DFT results

Crystal; Space group; System; Method; Result
Zr2CSi; P63/mmc; -; LDA (VWN); DOS within ~0.2 eV of E_F 0.372 states/eV per atom
Al₅P₄As; I-4m2, no. 119; ε = -3.6% along [100], all other strain components zero; HSE; calculated energy gap 1.86 eV